Computed values

| compound | space group | case | theory | result | measured |
|---|---|---|---|---|---|
| Sn3PtPb2O12 | Cmmm | - | r2SCAN+rVV10 | atomic volume 12.4 Å³ per atom | - |
| Be2Sr3Ba3O8 | R32 | - | r²SCAN | E_f -2.90 eV per atom | - |
| Ga3KF8 | P4/nmm | - | HSE06 | calculated VBM–CBM gap 4.58 eV | - |
| Al7CuZr4(011) | P2/m | - | r²SCAN | specific surface energy 1.79 J/m² | - |
| BeCd2HgO4 | Pmn2_1 | neutral vacant cadmium site (VCd), Cd-rich growth conditions | r²SCAN | defect formation enthalpy ΔHf 4.53 eV | - |
| germanium(IV) nitride | I-43d | - | r²SCAN | E_f -0.08 eV per atom | Ge3N4 (phase not stated): formation enthalpy -0.0973 eV/atom (298 K) |
| Ni2FeTe4 | C2/m | (001) surface, slab: large | learned potential, on a structure that it relaxed and DFT didn't | E_ads(H) from an ML potential on its own relaxed geometry without DFT relaxation 0.55 eV; E_ads(S) from an ML potential on its own relaxed geometry without DFT relaxation 0.73 eV; E_ads(H) − E_ads(S) from an MLIP (MLIP-relaxed structure, no DFT relaxation) -0.18 eV | - |
| Bi3Sr7LiTe3 | R3 | - | r2SCAN+rVV10 | net magnetization 0.00 μ_B/atom | - |
| PtCs2Te2 | Cmmm | - | r2SCAN+rVV10 | net magnetization 0.00 μ_B/atom | - |
| PtNi6 | C2/m | - | r²SCAN | bulk elastic modulus 212 GPa | - |
| Sr2CaONF | Imm2 | - | r²SCAN | D_calc 4.32 g/cm3; decomposition energy ΔEd (compound minus competing phases) 50 meV/atom; cohesive energy 4.77 eV per atom | - |
| VFeCo2 | P4/mmm | - | r²SCAN | E_f -0.04 eV per atom | - |
| Mg2AsN3 | Cmc2_1 | - | r²SCAN | calculated minimum direct band gap 3.43 eV | - |
| MgAgAs-type PdHoSb | - | - | r²SCAN | D_calc 9.35 g/cm3; decomposition energy ΔEd (compound minus competing phases) -160 meV/atom | - |
| N6H24Rb3TlMg9RuF30 | P1 | - | HSE06 | calculated minimum direct band gap 4.20 eV; calculated E_gap with SO coupling 4.08 eV; D_calc 3.54 g/cm3; decomposition energy ΔEd (compound minus competing phases) 38 meV/atom | - |
| ScH2Br | R-3m | - | r²SCAN | G 19 GPa; modulus of elasticity in tension 47 GPa | - |